Calculated properties

Formula  Case  Method  Remark  Result
gaseous Cu(allyl)  -  PBE0-D3(BJ)  -  dipole moment 2.16 D; HOMO energy -5.78 eV; computed HOMO-LUMO gap 3.81 eV; zero-point energy 181.5 kJ/mol; standard entropy at 298 K 314 J/(mol K); harmonic wavenumber of the strongest infrared band 903 cm-1
gaseous ZnMe2  name: dimethylzinc  ωB97M-V without VV10//ωB97X-D3(BJ)  -  dipole moment 0.00 D
gaseous AlMe2(nPr)  -  PBE0-D3(BJ)  -  dipole moment 0.19 D; HOMO energy -7.06 eV; computed HOMO-LUMO gap 6.65 eV; zero-point energy 429.1 kJ/mol; standard entropy at 298 K 424 J/(mol K); harmonic wavenumber of the strongest infrared band 747 cm-1
gaseous Nb(OEt)5  -  PBE0-D3(BJ)  -  dipole moment 1.21 D; HOMO energy -7.56 eV; computed HOMO-LUMO gap 6.63 eV; zero-point energy 923.7 kJ/mol; standard entropy at 298 K 681 J/(mol K); harmonic wavenumber of the strongest infrared band 1165 cm-1
gaseous SrO  name: strontium monoxide  ωB97M-V without VV10//ωB97X-D3(BJ)  -  dipole moment 9.81 D
an isolated pair of neutral H and Cs atoms  lowest electronic state found, positive if the Cs end is positive  scalar-relativistic r2SCAN  -  dipole moment (1.2 Å apart) -0.88 D; dipole moment (1.3 Å apart) 0.02 D; dipole moment (1.4 Å apart) 0.90 D; dipole moment (1.5 Å apart) 1.75 D; dipole moment (1.6 Å apart) 2.56 D; dipole moment (1.8 Å apart) 4.05 D
gaseous SiBr3Cl  -  PBE0-D3(BJ)  -  dipole moment 0.17 D; HOMO energy -8.67 eV; computed HOMO-LUMO gap 7.10 eV; zero-point energy 15.1 kJ/mol; standard entropy at 298 K 376 J/(mol K)
gaseous Si(iPr)F2  name: difluoro(isopropyl)silicon  ωB97M-V without VV10//ωB97X-D3(BJ)  -  dipole moment 2.38 D
gaseous TaHF3  name: trifluorohydridotantalum  ωB97M-V without VV10//ωB97X-D3(BJ)  -  dipole moment 0.74 D
gaseous Mo(CH2CHCH2)4  -  PBE0-D3(BJ)  -  dipole moment 0.00 D; HOMO energy -5.71 eV; computed HOMO-LUMO gap 5.50 eV; zero-point energy 758.0 kJ/mol; standard entropy at 298 K 459 J/(mol K)
single gas-phase pair of neutral Be and In atoms  lowest electronic state found, positive when In carries the partial positive charge  scalar-relativistic r2SCAN  -  dipole moment (0.9 Å apart) 0.26 D; dipole moment (1 Å apart) 0.43 D; dipole moment (1.1 Å apart) 0.56 D; dipole moment (1.2 Å apart) 0.63 D; dipole moment (1.3 Å apart) 0.63 D; dipole moment (1.4 Å apart) 0.56 D
gaseous PtH(SiH3)(CH3)2(cod)  cod: 1,5-cyclooctadiene  ωB97X-D3(BJ)  a species has a lower, rearranged form  dipole moment 4.54 D
gaseous InBr3(OMe2)  name: tribromo(dimethyl ether)indium  ωB97M-V without VV10//ωB97X-D3(BJ)  -  dipole moment 5.14 D
gaseous RhH(CH2CHCH2)(SiHCl2)(CO)2  -  ωB97X-D3(BJ)  a species has a lower, rearranged form  dipole moment 5.10 D
gaseous ZrCl(OH)3  -  PBE0-D3(BJ)  -  dipole moment 3.71 D; HOMO energy -8.63 eV; computed HOMO-LUMO gap 8.05 eV; zero-point energy 99.6 kJ/mol; standard entropy at 298 K 399 J/(mol K); harmonic wavenumber of the strongest infrared band 4005 cm-1
gaseous Co(CO)2(NO)(PEt3)  -  PBE0-D3(BJ)  -  dipole moment 5.00 D; HOMO energy -6.04 eV; computed HOMO-LUMO gap 4.92 eV; zero-point energy 592.9 kJ/mol; standard entropy at 298 K 588 J/(mol K); harmonic wavenumber of the strongest infrared band 1881 cm-1